Within DFT (r2SCAN), hexagonal ZnO (P63mc) with V substituting for 6.25% of the Zn atoms (2.6×10²¹ cm⁻³) (neutral dopants arranged periodically, fixed undoped r2SCAN cell, without spin-orbit interaction) (remark: not checked against measurements) is found to have a ΔE_VBM (doped − undoped, lowest sublevel, maj. spin) of -0.617 eV, a majority-spin spectral weight of the lowest VBM sublevel of 8 %, a majority-spin VB edge shift (doped − undoped), second-lowest split level of -0.034 eV, a majority-spin spectral weight of the second-lowest level of the split valence band edge of 72 %, a dopant-induced energy shift of the third-lowest component of the split VBM, majority-spin channel of 3.705 eV and a share of spectral weight in the third-lowest sublevel of the split VBM, majority spin of 9 %.

cerium-doped cubic SrTiO3 (space group Pm-3m), 3.7% Ti-site substitution, 6.2×10²⁰ cm⁻³ (neutral dopants arranged periodically, fixed undoped r2SCAN cell, without spin-orbit interaction) was studied in TASK on r2SCAN geometries (remark: not checked against measurements; forms that distort the whole host were lower), where its doping shift ΔEv of the lowest-energy component of the split VB edge equals -0.072 eV, its spectral weight w of the lowest-lying state split from the VB edge equals 10 %, its energy of the second-lowest VBM-derived level in the doped crystal relative to the undoped VBM equals -0.015 eV and its spectral weight (SW) of the second lowest of the levels split from the top of the valence band equals 89 %.

cubic SrTiO3 (Pm-3m) with W on 12.5% of the Ti sites (2.1×10²¹ cm⁻³) (periodic array of neutral dopants, at the undoped r2SCAN lattice, no spin-orbit coupling) was studied in LAK on r2SCAN geometries (remark: not checked against measurements), where its doping shift ΔEv of the lowest-energy component of the split VB edge equals -0.421 eV, its spectral weight w of the lowest-lying state split from the VB edge equals 33 %, its energy of the second-lowest VBM-derived level in the doped crystal relative to the undoped VBM equals -0.152 eV and its spectral weight (SW) of the second lowest of the levels split from the top of the valence band equals 66 %.

Within TASK on r2SCAN+rVV10 geometries, the 2H polytype of MoTe2 (P63/mmc) with arsenic replacing 6.25% of the tellurium (1.6×10²¹ dopant atoms per cm³) (non-SOC calculation, bulk layered phase, ordered array of charge-neutral dopants, undoped lattice constants from r2SCAN+rVV10) (remark: not checked against measurements; its carriers are neither clearly free nor bound; the valence band edge is ill-defined) is found to have a doping shift ΔEv of the lowest-energy component of the split VB edge of -0.398 eV, a spectral weight w of the lowest-lying state split from the VB edge of 34 %, an energy of the second-lowest VBM-derived level in the doped crystal relative to the undoped VBM of 0.455 eV and a spectral weight (SW) of the second lowest of the levels split from the top of the valence band of 59 %.

Within LAK on r2SCAN geometries, Ga-doped MgZnO2 (Pmc2₁) with 3.12% of the Mg sites replaced by Ga (6.6×10²⁰ cm⁻³) (ordered alloy, neutral dopants in a periodic supercell, undoped r2SCAN lattice parameters, without SOC) (remark: not checked against measurements) is found to have a doping shift ΔEv of the lowest-energy component of the split VB edge of -0.048 eV, a spectral weight w of the lowest-lying state split from the VB edge of 27 %, an energy of the second-lowest VBM-derived level in the doped crystal relative to the undoped VBM of 0.009 eV and a spectral weight (SW) of the second lowest of the levels split from the top of the valence band of 66 %.

Within DFT (r2SCAN), Zr-doped In2O3 (Ia-3, 4.8×10²⁰ cm⁻³, 1.56% of In sites substituted) (dopants: neutral and periodic, site neighbors: 6 O, lattice: undoped r2SCAN, site symmetry: 2, SOC: off) (remark: not checked against measurements; another form is close in energy, and other methods may prefer it) is found to have a doping shift ΔEv of the lowest-energy component of the split VB edge of -0.153 eV, a spectral weight w of the lowest-lying state split from the VB edge of 10 %, an energy of the second-lowest VBM-derived level in the doped crystal relative to the undoped VBM of -0.012 eV and a spectral weight (SW) of the second lowest of the levels split from the top of the valence band of 87 %.

InGaZnO4 (R3m) with B on 6.25% of the Ga sites (7.7×10²⁰ cm⁻³) (crystal with Ga and Zn in separate layers, periodic array of neutral dopants, at the undoped r2SCAN lattice, site symmetry m, no spin-orbit coupling) was studied in DFT (r2SCAN) (remark: not checked against measurements; the valence band edge is ill-defined), where its doping shift ΔEv of the lowest-energy component of the split VB edge equals -0.149 eV, its spectral weight w of the lowest-lying state split from the VB edge equals 58 %, its energy of the second-lowest VBM-derived level in the doped crystal relative to the undoped VBM equals 0.253 eV and its spectral weight (SW) of the second lowest of the levels split from the top of the valence band equals 32 %.

γ-polytype InSe (R3m) where N occupies 3.12% of the Se sites, dopant density 5.3 × 10²⁰ cm⁻³ (bulk layered crystal, neutral periodic doping, site neighboring 3 In on the upper (+z) half of its layer, lattice not relaxed after doping (undoped r2SCAN+rVV10), site symmetry 3m, without SOC) was studied in TASK on r2SCAN+rVV10 geometries (remark: not checked against measurements; another form is close in energy, and other methods may prefer it; its carriers are neither clearly free nor bound; the valence band edge is ill-defined), where its doping-induced energy shift of the lowest VBM sublevel, minority spin equals -0.278 eV, its spectral weight of the lowest minority-spin level formed by the splitting of the top of the valence band equals 39 %, its change in energy with doping of the next-to-lowest level split from the top of the valence band, for minority spin equals 0.276 eV and its 2nd-lowest Ev sublevel spectral weight (minority spin) equals 56 %.

Within LAK on r2SCAN geometries, MgZnO2 (Pmc21) with 12.5% of the Zn sites occupied by Mo (2.6×10²¹ cm⁻³) (long-range-ordered alloy, q = 0 dopant with periodic images, r2SCAN lattice of the undoped host, site point group m, no SOC) (remark: not checked against measurements; the host is distorted throughout the cell; another form is close in energy, and other methods may prefer it; the valence band edge is ill-defined) is found to have a ΔE_VBM (doped − undoped, lowest sublevel, maj. spin) of -0.525 eV, a majority-spin spectral weight of the lowest VBM sublevel of 13 %, a majority-spin VB edge shift (doped − undoped), second-lowest split level of -0.065 eV and a majority-spin spectral weight of the second-lowest level of the split valence band edge of 38 %.

Si-doped MgZnO2 (Pmc2₁) with 3.12% of the Mg sites replaced by Si (6.6×10²⁰ cm⁻³) (ordered alloy, neutral dopants in a periodic supercell, undoped r2SCAN lattice parameters, without SOC) was studied in LAK on r2SCAN geometries (remark: not checked against measurements), where its doping shift ΔEv of the lowest-energy component of the split VB edge equals -0.045 eV, its spectral weight w of the lowest-lying state split from the VB edge equals 27 %, its energy of the second-lowest VBM-derived level in the doped crystal relative to the undoped VBM equals 0.042 eV and its spectral weight (SW) of the second lowest of the levels split from the top of the valence band equals 56 %.

Within LAK on r2SCAN geometries, ZnO (P63mc) with La on 1.39% of the Zn sites (5.9×10²⁰ cm⁻³) (periodic array of neutral dopants, at the undoped r2SCAN lattice, no spin-orbit coupling) (remark: not checked against measurements) is found to have a doping shift ΔEv of the lowest-energy component of the split VB edge of -0.252 eV, a spectral weight w of the lowest-lying state split from the VB edge of 11 %, an energy of the second-lowest VBM-derived level in the doped crystal relative to the undoped VBM of 0.024 eV and a spectral weight (SW) of the second lowest of the levels split from the top of the valence band of 84 %.

Si3Ge (P-4m2) with Ga on 0.521% of the Si sites (1.9×10²⁰ cm⁻³) (ordered alloy, periodic array of neutral dopants, site beside 2 Si and 2 Ge, at the undoped r2SCAN lattice, site symmetry mm2, no spin-orbit coupling) was studied in LAK on r2SCAN geometries (remark: not checked against measurements; another form is close in energy, and other methods may prefer it), where its doping shift ΔEv of the lowest-energy component of the split VB edge equals -0.228 eV, its spectral weight w of the lowest-lying state split from the VB edge equals 9 %, its energy of the second-lowest VBM-derived level in the doped crystal relative to the undoped VBM equals 0.054 eV and its spectral weight (SW) of the second lowest of the levels split from the top of the valence band equals 90 %.

Ge-substituted AlAs (F-43m, 3.12% Ge occupancy on the As site, 6.8×10²⁰ cm⁻³) (neutral dopants arranged periodically, fixed undoped r2SCAN cell, without spin-orbit interaction) was studied in LAK on r2SCAN geometries (remark: not checked against measurements), where its doping-induced energy shift of the lowest VBM sublevel, minority spin equals -0.368 eV, its spectral weight of the lowest minority-spin level formed by the splitting of the top of the valence band equals 21 %, its change in energy with doping of the next-to-lowest level split from the top of the valence band, for minority spin equals 0.206 eV and its 2nd-lowest Ev sublevel spectral weight (minority spin) equals 78 %.

ZnSe (F-43m) with P on 3.12% of the Se sites (6.9×10²⁰ cm⁻³) (periodic array of neutral dopants, at the undoped r2SCAN lattice, no spin-orbit coupling) was studied in TASK on r2SCAN geometries (remark: not checked against measurements), where its doping shift ΔEv of the lowest-energy component of the split VB edge equals -0.484 eV, its spectral weight w of the lowest-lying state split from the VB edge equals 10 %, its energy of the second-lowest VBM-derived level in the doped crystal relative to the undoped VBM equals 0.134 eV and its spectral weight (SW) of the second lowest of the levels split from the top of the valence band equals 89 %.

2H-WSe2 (P63/mmc) with a substitutional Ge_Se density of 6.7×10²⁰ cm⁻³ (2.08% of the Se sublattice) (non-SOC calculation, bulk layered phase, ordered array of charge-neutral dopants, undoped lattice constants from r2SCAN+rVV10) was studied in TASK on r2SCAN+rVV10 geometries (remark: not checked against measurements; the valence band edge is ill-defined), where its doping shift ΔEv of the lowest-energy component of the split VB edge equals -0.094 eV, its spectral weight w of the lowest-lying state split from the VB edge equals 81 %, its energy of the second-lowest VBM-derived level in the doped crystal relative to the undoped VBM equals 0.639 eV and its spectral weight (SW) of the second lowest of the levels split from the top of the valence band equals 18 %.

Ca-substituted GaSb (F-43m, 3.12% Ca occupancy on the Ga site, 5.5×10²⁰ cm⁻³) (supercell with periodic neutral dopants, lattice constants from r2SCAN+rVV10 for the undoped host, 3m site, no spin-orbit) was studied in LAK on r2SCAN geometries (remark: not checked against measurements; another form is close in energy, and other methods may prefer it), where its doping shift ΔEv of the lowest-energy component of the split VB edge equals 0.110 eV, its spectral weight w of the lowest-lying state split from the VB edge equals 46 %, its energy of the second-lowest VBM-derived level in the doped crystal relative to the undoped VBM equals 0.157 eV and its spectral weight (SW) of the second lowest of the levels split from the top of the valence band equals 41 %.

Within TASK on r2SCAN geometries, the F-43m phase of BAs with O-for-As substitution at 6.25% of the As positions (doping level 2.3×10²¹ cm⁻³) (periodic dopants (q = 0, site sym. mm2), undoped r2SCAN cell, w/o SOC) (remark: not checked against measurements; the valence band edge is ill-defined) is found to have a ΔE_VBM (doped − undoped, lowest sublevel, maj. spin) of -0.461 eV, a majority-spin spectral weight of the lowest VBM sublevel of 42 %, a majority-spin VB edge shift (doped − undoped), second-lowest split level of 0.199 eV, a majority-spin spectral weight of the second-lowest level of the split valence band edge of 23 %, a dopant-induced energy shift of the third-lowest component of the split VBM, majority-spin channel of 1.097 eV and a share of spectral weight in the third-lowest sublevel of the split VBM, majority spin of 16 %.

Within LAK on r2SCAN geometries, InAlP2 (P-4m2) doped with cadmium to 3.4×10²⁰ cm⁻³ (3.12% of the indium sites) (ordered alloy, neutral dopants in a periodic supercell, undoped r2SCAN lattice parameters, without SOC) (remark: not checked against measurements) is found to have a doping shift ΔEv of the lowest-energy component of the split VB edge of -0.220 eV, a spectral weight w of the lowest-lying state split from the VB edge of 14 %, an energy of the second-lowest VBM-derived level in the doped crystal relative to the undoped VBM of 0.078 eV and a spectral weight (SW) of the second lowest of the levels split from the top of the valence band of 85 %.

Within LAK on r2SCAN geometries, Si3Ge (P-4m2) doped with manganese to 7.5×10²⁰ cm⁻³ (6.25% of the germanium sites) (ordered alloy, neutral dopants in a periodic supercell, undoped r2SCAN lattice parameters, without SOC) (remark: not checked against measurements; the valence band edge is ill-defined) is found to have a ΔE_VBM (doped − undoped, lowest sublevel, maj. spin) of -0.379 eV, a majority-spin spectral weight of the lowest VBM sublevel of 54 %, a majority-spin VB edge shift (doped − undoped), second-lowest split level of 0.733 eV and a majority-spin spectral weight of the second-lowest level of the split valence band edge of 43 %.

Within HSE06 on r2SCAN geometries, Cd-substituted SiGe (F-43m, 3.12% Cd occupancy on the Si site, 7.3×10²⁰ cm⁻³) (ordered alloy, neutral dopants in a periodic supercell, undoped r2SCAN lattice parameters, without SOC) (remark: not checked against measurements; its carriers are neither clearly free nor bound; the valence band edge is ill-defined) is found to have a doping-induced energy shift of the lowest VBM sublevel, minority spin of -0.436 eV, a spectral weight of the lowest minority-spin level formed by the splitting of the top of the valence band of 42 %, a change in energy with doping of the next-to-lowest level split from the top of the valence band, for minority spin of 0.596 eV and a 2nd-lowest Ev sublevel spectral weight (minority spin) of 56 %.

Within r2SCAN on r2SCAN+rVV10 geometries, 2H-MoTe2 (P63/mmc) with a substitutional Sn_Mo density of 5.4×10²⁰ cm⁻³ (4.17% of the Mo sublattice) (non-SOC calculation, bulk layered phase, ordered array of charge-neutral dopants, undoped lattice constants from r2SCAN+rVV10) (remark: not checked against measurements) is found to have a doping-induced energy shift of the lowest VBM sublevel, minority spin of -0.176 eV, a spectral weight of the lowest minority-spin level formed by the splitting of the top of the valence band of 13 %, a change in energy with doping of the next-to-lowest level split from the top of the valence band, for minority spin of -0.090 eV and a 2nd-lowest Ev sublevel spectral weight (minority spin) of 72 %.